Calculated properties

## SrMn(SeO4)2 (R-3)
r2SCAN+U results
average Bader volume of Sr: 17.7 Å^3
average Bader volume of Mn: 10.0 Å^3
average Bader volume of Se: 8.1 Å^3
average Bader volume of O: 14.4 Å^3

## Fe3 P4 Pt1 (Pm)
DFT-r2SCAN results
average Bader volume of Fe: 9.4 Å^3
average Bader volume of Pt: 16.0 Å^3
average Bader volume of P: 13.3 Å^3

## Ca1 Cu2 Mg1 (R-3m)
DFT-r2SCAN results
average Bader volume of Ca: 16.0 Å^3
average Bader volume of Mg: 8.3 Å^3
average Bader volume of Cu: 29.3 Å^3

## ScCo4In (F-43m)
DFT-r2SCAN results
average Bader volume of Sc: 10.4 Å^3
average Bader volume of Co: 13.7 Å^3
average Bader volume of In: 17.9 Å^3

## Sr2SnGe2 (Cmmm)
DFT-r2SCAN results
average Bader volume of Sr: 20.6 Å^3
average Bader volume of Sn: 42.3 Å^3
average Bader volume of Ge: 28.8 Å^3

## C<sub>18</sub>H<sub>16</sub>Cl<sub>2</sub>N<sub>2</sub>O<sub>10</sub> (P-1)
r2SCAN+rVV10 results
average Bader volume of C: 8.6 Å^3
average Bader volume of H: 5.6 Å^3
average Bader volume of O: 15.8 Å^3
average Bader volume of N: 6.5 Å^3
average Bader volume of Cl: 27.1 Å^3

## NH<sub>4</sub>Fe(HCO<sub>2</sub>)Cl<sub>2</sub> (C2/c)
r2SCAN+U+rVV10 results
average Bader volume of N: 16.1 Å^3
average Bader volume of H: 3.4 Å^3
average Bader volume of Fe: 10.3 Å^3
average Bader volume of C: 6.6 Å^3
average Bader volume of O: 15.8 Å^3
average Bader volume of Cl: 29.9 Å^3

## Ca1 P3 Pd10 (Fm-3m)
DFT-r2SCAN results
average Bader volume of Ca: 12.6 Å^3
average Bader volume of Pd: 17.1 Å^3
average Bader volume of P: 12.4 Å^3

## Ba1 O6 Sn1 Sr1 Zr1 (F-43m)
DFT-r2SCAN results
average Bader volume of Ba: 21.8 Å^3
average Bader volume of Sr: 17.4 Å^3
average Bader volume of Zr: 9.7 Å^3
average Bader volume of Sn: 9.4 Å^3
average Bader volume of O: 13.8 Å^3

## Ag2SbTe (Amm2)
DFT-r2SCAN results
average Bader volume of Ag: 18.7 Å^3
average Bader volume of Sb: 27.8 Å^3
average Bader volume of Te: 30.6 Å^3

## Bi1 In1 Zr6 (Amm2)
DFT-r2SCAN results
average Bader volume of Zr: 20.3 Å^3
average Bader volume of In: 28.8 Å^3
average Bader volume of Bi: 31.6 Å^3

## Ni3 Sb2 Se2 (C2/m)
DFT-r2SCAN results
average Bader volume of Ni: 12.0 Å^3
average Bader volume of Sb: 22.6 Å^3
average Bader volume of Se: 22.0 Å^3

## Br6 Rb2 U1 (Fm-3m)
r2SCAN+U results
average Bader volume of Rb: 32.3 Å^3
average Bader volume of U: 19.8 Å^3
average Bader volume of Br: 41.9 Å^3

## Heusler ScPd2Al (Fm-3m)
DFT-r2SCAN results
average Bader volume of Sc: 9.9 Å^3
average Bader volume of Pd: 22.0 Å^3
average Bader volume of Al: 10.0 Å^3

## P1 Sc2 Tl1 (R-3m)
DFT-r2SCAN results
average Bader volume of Sc: 12.0 Å^3
average Bader volume of Tl: 36.7 Å^3
average Bader volume of P: 27.4 Å^3

## orthorhombic Pr<sub>2</sub>NiO<sub>4</sub> (Cmce)
r2SCAN+U results
average Bader volume of Pr: 17.0 Å^3
average Bader volume of Ni: 8.0 Å^3
average Bader volume of O: 12.9 Å^3

## CaSO4 (I41/amd)
DFT-r2SCAN results
average Bader volume of Ca: 11.4 Å^3
average Bader volume of S: 3.3 Å^3
average Bader volume of O: 14.9 Å^3

## NiIr5 (Pmmn)
DFT-r2SCAN results
average Bader volume of Ni: 9.7 Å^3
average Bader volume of Ir: 14.5 Å^3

## Br6 Li1 Pu1 Sr1 (P-31c)
r2SCAN+U results
average Bader volume of Li: 4.0 Å^3
average Bader volume of Sr: 20.2 Å^3
average Bader volume of Pu: 21.5 Å^3
average Bader volume of Br: 41.7 Å^3

## Au2 Mg1 Pd6 (C2/m)
DFT-r2SCAN results
average Bader volume of Mg: 5.4 Å^3
average Bader volume of Pd: 16.2 Å^3
average Bader volume of Au: 18.9 Å^3

## Pt1 Sc1 Si1 (P-62m)
DFT-r2SCAN results
average Bader volume of Sc: 10.5 Å^3
average Bader volume of Pt: 22.5 Å^3
average Bader volume of Si: 15.6 Å^3

## La7 Pt4 Rh1 (Cm)
DFT-r2SCAN results
average Bader volume of La: 25.4 Å^3
average Bader volume of Rh: 31.6 Å^3
average Bader volume of Pt: 35.5 Å^3

## Mn1 Ni2 O6 Sn1 (R3)
r2SCAN+U results
average Bader volume of Ni: 8.7 Å^3
average Bader volume of Mn: 6.9 Å^3
average Bader volume of Sn: 9.9 Å^3
average Bader volume of O: 11.3 Å^3

## Al1 Ru6 Ta5 (Immm)
DFT-r2SCAN results
average Bader volume of Ta: 13.3 Å^3
average Bader volume of Ru: 18.6 Å^3
average Bader volume of Al: 5.9 Å^3

## Hg2 Se2 U1 (C2/m)
r2SCAN+rVV10 results
average Bader volume of Hg: 28.5 Å^3
average Bader volume of U: 21.4 Å^3
average Bader volume of Se: 31.5 Å^3

## Mn1 N1 O1 Si1 (Pca2<sub>1</sub>)
DFT-r2SCAN results
average Bader volume of Mn: 9.8 Å^3
average Bader volume of Si: 9.4 Å^3
average Bader volume of O: 12.4 Å^3
average Bader volume of N: 13.2 Å^3

## Sr2CoPdIn4 (Amm2)
DFT-r2SCAN results
average Bader volume of Sr: 20.2 Å^3
average Bader volume of Co: 19.6 Å^3
average Bader volume of Pd: 24.6 Å^3
average Bader volume of In: 28.3 Å^3

## Ag4 Al1 Mg1 (Amm2)
DFT-r2SCAN results
average Bader volume of Mg: 6.0 Å^3
average Bader volume of Ag: 20.7 Å^3
average Bader volume of Al: 13.4 Å^3

## K1 Mn1 Np1 O6 (P312)
r2SCAN+U results
average Bader volume of K: 20.7 Å^3
average Bader volume of Mn: 6.8 Å^3
average Bader volume of Np: 13.6 Å^3
average Bader volume of O: 15.8 Å^3

## Ga3 Mo1 Ru4 (I4/mmm)
DFT-r2SCAN results
average Bader volume of Mo: 12.7 Å^3
average Bader volume of Ru: 16.1 Å^3
average Bader volume of Ga: 11.0 Å^3

## La1 Ru1 Sn3 (I4mm)
DFT-r2SCAN results
average Bader volume of La: 24.7 Å^3
average Bader volume of Ru: 23.1 Å^3
average Bader volume of Sn: 26.0 Å^3

## CrPt2Cu (P4/mmm)
DFT-r2SCAN results
average Bader volume of Cr: 9.7 Å^3
average Bader volume of Pt: 17.8 Å^3
average Bader volume of Cu: 10.6 Å^3